DFT results

the reaction N2H4* → NH2NH* + H* on Ir(211) precovered with 1.6 (MeCp) per nm², 1.82 nm² cell | r²SCAN+rVV10//rev-vdW-DF2 (remark: the same calculation in rev-vdW-DF2 missed its lab check on clean surfaces' barriers; any barrier to entering the layer is left out) | energy of the transition state relative to the gas-phase reactant -1.31 eV
the reaction CH3CH(CH3)OH* → CH3CH(CH2)OH* + H* on Rh(111) precovered with 6.0 Cl per nm², 1.01 nm² cell | optB88-vdW//rev-vdW-DF2 (remark: the same calculation in rev-vdW-DF2 missed its lab check on clean surfaces' barriers; any barrier to entering the layer is left out) | energy of the transition state relative to the gas-phase reactant -0.08 eV
the reaction H2O* → OH* + H* on Ru(0001) precovered with 1.9 chd per nm², 1.59 nm² cell, chd: 1,3-cyclohexadiene | r²SCAN+rVV10//rev-vdW-DF2 (remark: the same calculation in rev-vdW-DF2 missed its lab check on clean surfaces' barriers; any barrier to entering the layer is left out) | energy of the transition state relative to the gas-phase reactant -0.01 eV
surface reaction MoOCl4_ads → MoOCl3_ads + Cl_ads on Mo(321) with 5.4 × 10¹⁴ cm⁻² of preadsorbed Si, supercell area of 1.11 nm² | rev-vdW-DF2 (remark: this method missed its lab check on clean surfaces' barriers; further bonds break past the saddle) | energy of the transition state relative to the gas-phase reactant -4.27 eV | energy of the transition state less that on the clean surface, both relative to the gas 2.52 eV
reaction SiH3N(CH3)2* → SiH2N(CH3)2* + H* on Si-terminated IrSi(011) (axes b < a < c) precovered with 3.8 PF3 per nm², supercell area of 1.57 nm² | RPBE//rev-vdW-DF2 (remark: the layer rearranges into a higher form than its reference, and a lower one may exist; any barrier to entering the layer is left out) | energy of the transition state relative to the gas-phase reactant 1.48 eV
the reaction SiHCl3* → SiHCl2* + Cl* on Si-terminated MnP-type RhSi(011) (axes b < a < c) precovered with 10.1 F per nm², 1.58 nm² cell | optB88-vdW//rev-vdW-DF2 (remark: the same calculation in rev-vdW-DF2 missed its lab check on clean surfaces' barriers; the layer has a lower arrangement that the search missed; the surface itself rearranges; counts from the reactant's rearranged layer; the top may be too high, as its layer is in a higher form than the reactant's; may include a further rebuilding of the surface) | energy of the transition state relative to the gas-phase reactant 1.38 eV
the reaction Si2H6* → 2 SiH3* on Si-terminated NbSi2(10-12) precovered with 7.8 CH3O per nm², 1.53 nm² cell | RPBE//rev-vdW-DF2 (remark: the surface itself rearranges; the barrier may be too low, as DFT didn't follow the whole path) | energy of the transition state relative to the gas-phase reactant 3.94 eV
the reaction SiH3N(CH3)2* → N(CH3)2* + SiH3* on Si-terminated C54-TiSi2(111) precovered with 17.6 Ti per nm², 1.36 nm² cell | RPBE//rev-vdW-DF2 (remark: the program warned about an electronic state) | energy of the transition state relative to the gas-phase reactant -1.35 eV
reaction Ni(dmap)2* → Ni(dmap)* + dmap* on Ni/Si-terminated NiSi(111) precovered with 2.6 N(CH3)2 per nm², 1.54 nm² cell, dmap: 1-dimethylamino-2-propoxide | optB88-vdW//rev-vdW-DF2 (remark: the same calculation in rev-vdW-DF2 missed its lab check on clean surfaces' barriers; the layer rearranges into a higher form than its reference, and a lower one may exist; any barrier to entering the layer is left out) | energy of the transition state relative to the gas-phase reactant -2.78 eV
reaction AlH3(N(CH3)3)* → AlH2(N(CH3)3)* + H* on Al/Ir-terminated IrAl(110) precovered with 2.9 CH2CHCH2 per nm², supercell area of 1.02 nm² | optB88-vdW//rev-vdW-DF2 (remark: the same calculation in rev-vdW-DF2 missed its lab check on clean surfaces' barriers; only an estimate, as no saddle converged) | energy of the transition state relative to the gas-phase reactant -2.31 eV | energy of the transition state less that on the clean surface, both relative to the gas 1.00 eV
reaction TiCpCl3* → Ti(cyclo[CCHCHCHCH])Cl3* + H* on Al-terminated γ-TiAl(110) precovered with 7.3 Cl per nm², supercell area of 1.37 nm² | optB88-vdW//rev-vdW-DF2 (remark: the same calculation in rev-vdW-DF2 missed its lab check on clean surfaces' barriers; the surface itself rearranges; counts from the reactant's rearranged layer; the top may be too high, as its layer is in a higher form than the reactant's; the search may have missed a lower arrangement of the layer; may include a further rebuilding of the surface; the layer is metastable; any barrier to entering the layer is left out) | energy of the transition state relative to the gas-phase reactant 0.13 eV
reaction Co(tmeda)Cl2* → Co(tmeda)Cl* + Cl* on Si-terminated CoSi2(111) precovered with 8.1 Cl per nm², 1.49 nm² cell, tmeda: tetramethylethylenediamine | rev-vdW-DF2 (remark: this method missed its lab check on clean surfaces' barriers; the barrier may be far too high, as the path may not begin at the reactant's lowest pose; the surface itself rearranges; only an estimate, as no saddle converged) | energy of the transition state relative to the gas-phase reactant 0.97 eV